{"formula": "AlF3 (bulk)", "sg": "R-3c", "case": "etch reaction AlF3(s) + 2 CH3SH(g) → AlF(SCH3)2(g) + 2 HF(g)", "xc": "rev-vdW-DF2//r2SCAN+rVV10", "remark": "only r2SCAN+rVV10 has a lab check's verdict", "overall ΔE per removed atom [eV]": 4.29}